Calculated properties

Task: estimate the LAK on r2SCAN geometries result for an O atom (bonded to 1 In, 1 Ga and 1 Zn; 3.84 Å from the defect) at interstitial H (charge +1; as a hydroxyl; nearest metals Zn at 2.3 Å, Zn at 2.3 Å, Zn at 2.6 Å, Zn at 2.6 Å and In at 2.8 Å) in glassy InGaZnO4 (remark: such values missed their lab check; a learned potential made the glass; the sign means little, as η is near 1).
Answer: ¹⁷O NMR quadrupolar coupling parameter C_Q 4.09 MHz